Simulation summary

Compound  Space group  Theory  Remark  Excess enthalpy over a mechanical mixture of I4/mmm RuAl2 and I4/mmm RuTi2 [meV per atom]
Ru-Ti-Al compound RuTiAl  I4mm, #107  LDA  doubtful: it includes the strain energy of another functional's geometry  11.48